Simulation summary

At the DFT-r2SCAN level, Hf2TiCrN4 in I-4m2 shows an atomic volume of 10.6 A^3/atom.